First-principles data

r2SCAN+rVV10 gives the reaction SiHCl3(g) → SiHCl2* + Cl* (dissociative adsorption; SiHCl2 goes to the C atom and Cl to the Si atom) at the two atoms of one dimer (bare Si and bare C) on otherwise H-covered Si(001)-2×1 (2.36 nm² cell) a ΔZPE‡ (transition state minus adsorbed state) of -0.01 eV, a ZPE(TS) − ZPE(separated reactants) of 0.00 eV, a ZPE contribution to the adsorption energy of the precursor state before reaction of 0.01 eV and a ZPE correction to the reaction energy, separated reactants → product of 0.04 eV.

r2SCAN+rVV10 predicts that the ligand transfer F* + HCl → Cl* + HF, which hands Cl to the added Hf atom (originally bonded to 6 F) on HfF4(100) surface with one added formula unit of HfF4 (1.52 nm² surface cell) has a zero-point energy correction to the activation barrier, relative to the adsorbed state of -0.05 eV, a ΔZPE of the transition state relative to the separated reactants of 0.02 eV, a zero-point energy contribution to the adsorption energy prior to reaction of 0.07 eV and a zero-point energy correction to the reaction energy, from separated reactants to separated products of 0.05 eV.

r2SCAN+rVV10 gives the etch step (*Si)3SiH + HCl(g) → (*Si)3SiCl + H2(g) (HCl replacing H) on Si(111) capped by a monolayer of H, one on each topmost Si (1.15 nm² surface cell) a zero-point energy correction to the activation barrier, relative to the adsorbed state of -0.03 eV, a ΔZPE of the transition state relative to the separated reactants of -0.01 eV, a zero-point energy contribution to the adsorption energy prior to reaction of 0.02 eV and a zero-point energy correction to the reaction energy, from separated reactants to separated products of -0.08 eV.

r2SCAN+rVV10 predicts that the reaction SiH3CH3(g) → SiH2CH3* + H* (dissociative adsorption) at the two atoms of one dimer (bare Si and bare Si) on clean Ge(001)-2×1, with its top layer of Si (2.56 nm² cell) has a ΔZPE‡ (transition state minus adsorbed state) of -0.02 eV, a ZPE(TS) − ZPE(separated reactants) of 0.01 eV, a ZPE contribution to the adsorption energy of the precursor state before reaction of 0.02 eV and a ZPE correction to the reaction energy, separated reactants → product of 0.04 eV.

r2SCAN+rVV10 gives the reaction H* + H* → H2(g) (recombinative desorption) at two bonded surface atoms (Ge-H and Sn-H) on H-covered Ge(110) (1.36 nm² surface cell) (remark: the surface rearranged as it relaxed) a change in activation barrier due to zero-point energy of -0.09 eV and a zero-point vibrational energy (ZPVE) correction to the reaction energy for forming the separated products of -0.11 eV.

r2SCAN+rVV10 gives the ligand transfer O* + SF4 → O-SF3* + F*, which hands F to a top Si atom (originally bonded to 4 O) on amorphous SiO2 at a free-OH density of 1.4 nm⁻² (1.45 nm² surface cell) (remark: one patch of a glass that a learned potential made; the site is in a strained three-membered ring; the surface is metastable, as it has a lower form) a zero-point energy correction to the activation barrier, relative to the adsorbed state of 0.02 eV, a ΔZPE of the transition state relative to the separated reactants of 0.04 eV and a zero-point energy contribution to the adsorption energy prior to reaction of 0.02 eV.

r2SCAN+rVV10 predicts that the ligand transfer F* + SiCl(CH3)3 → Cl* + SiF(CH3)3, which hands Cl to a top Zn atom (originally bonded to 4 F and 1 O) on fluorinated ZnO(10-10) in the wurtzite structure, 11.9×10¹⁴ F/cm² (1.34 nm² surface cell) (remark: the surface is metastable, as it has a lower form) has a zero-point energy correction to the activation barrier, relative to the adsorbed state of -0.01 eV, a ΔZPE of the transition state relative to the separated reactants of -0.01 eV, a zero-point energy contribution to the adsorption energy prior to reaction of 0 eV and a zero-point energy correction to the reaction energy, from separated reactants to separated products of 0.01 eV.

r2SCAN+rVV10 predicts that the ligand transfer F* + Hacac → acac* + HF, which hands acac to a top Al atom (originally bonded to 2 O and 2 F) on fluorinated α-Al2O3 (0001) surface with an F coverage of 10.2 nm⁻² (1.37 nm² surface cell) (remark: the starting site has a lower form) has a zero-point energy correction to the activation barrier, relative to the adsorbed state of -0.13 eV, a ΔZPE of the transition state relative to the separated reactants of -0.04 eV, a zero-point energy contribution to the adsorption energy prior to reaction of 0.09 eV and a zero-point energy correction to the reaction energy, from separated reactants to separated products of -0.03 eV.

r2SCAN+rVV10 gives the etch step *MoOF3 + *F → MoOF4(g) (the Mo is an adatom, and takes F from the terrace) on Mo(110) with its terrace covered by 8.0 F per nm² (1.12 nm² surface cell) (remark: the reference surface isn't in its lowest form) a change in zero-point energy from initial state to transition state of -0.02 eV and a zero-point energy correction to the reaction energy, products separated of 0.01 eV.

r2SCAN+rVV10 gives the etch step ClF3(g) → ClF2 (near the surface, with no covalent bond to it) + F (on 1 S), where the ClF2 is held as an anion (ClF3 breaking its Cl-F bond) on monolayer WS2 (1.39 nm² cell) a ΔZPE‡ (relative to the adsorbed state) of -0.04 eV, a ΔZPE (separated reactants → TS) of -0.03 eV, a zero-point contribution to the adsorption energy of the reactant of 0.01 eV and a zero-point energy correction to the reaction energy relative to the separated reactants of 0.00 eV.

r2SCAN+rVV10 gives the reaction PH3(g) → PH2* + H* (dissociative adsorption) at the two atoms of one dimer (bare As and bare As) on bare c(4×4)β-reconstructed GaAs(001) surface (central dimer of the block, 1.28 nm² surface cell) a ΔZPE‡ (transition state minus adsorbed state) of -0.09 eV, a ZPE(TS) − ZPE(separated reactants) of -0.05 eV and a ZPE contribution to the adsorption energy of the precursor state before reaction of 0.04 eV.

r2SCAN+rVV10 gives the ligand transfer F* + HCl → Cl* + HF, which hands Cl to a top Al atom (originally bonded to 6 F) on α-AlF3(01-12) at the hexacoordinated surface site (1.92 nm² surface cell) (remark: the saddle may be that of another motion) a zero-point energy correction to the activation barrier, relative to the adsorbed state of -0.04 eV and a ΔZPE of the transition state relative to the separated reactants of 0.03 eV.